DFT results

Compound, Case, Method, Remark, Result
"polar orthorhombic (Pca21) ZrO2 with Y on 6.25% of the cation sites, Si on 3.12% of the cation sites and compensating vacancies on 1.56% of the O sites", "stress-free, one quasi-random Zr29Y2SiO63 cell, single domain, axis 1 the long one and 3 along the polarization as counted from fluorite", r2SCAN, not checked against measurements, elastic stiffness constant C11 313 GPa; elastic stiffness constant C22 364 GPa; elastic stiffness constant C33 368 GPa; elastic stiffness constant C23 123 GPa; elastic stiffness constant C13 105 GPa; elastic stiffness constant C12 125 GPa
corundum (aluminium oxide), "substitutional Si on the Al site complexed with substitutional N on the O site, charge 0, C1 symmetry, local vibrational mode: the only one, mainly a stretch of Si-N", r2SCAN, "its lab check passed, but had no case like this", harmonic wavenumber 968 cm-1; harmonic vibrational frequency with the defect's ¹⁴N replaced by ¹⁵N 945 cm-1; harmonic vibrational frequency with silicon-30 substituted for the defect's silicon-28 atom 965 cm-1
a-InGaZnO₄ at a low density of 4.75 g/cm³, "In atom (bonded to 5 O at 2.09 to 2.24 Å), pristine structure from quench run 2", r2SCAN with semicore states, "such values missed their lab check, which had only other elements; a learned potential made the glass", C_Q(¹¹⁵In) 90 MHz
amorphous In-Ga-Zn oxide (In:Ga:Zn = 5:1:3), "O atom (bonded to 3 In and 1 Zn; 3.21 Å from the defect) at an O vacancy holding two H (charge 0; as two H on metals; the missing O was bonded to 2 In and 1 Zn; nearest metals In at 2.1 Å, In at 2.1 Å, Zn at 2.2 Å, In at 3.2 Å and Zn at 3.2 Å)", r2SCAN, not checked against measurements; a learned potential made the glass; with the core hole its sign may differ, initial-state O 1s core-level binding energy shift relative to the O average in the defect-free film -0.12 eV; initial-state O 1s core-level shift (CLS) from the same atom's binding energy in the pristine structure 0.01 eV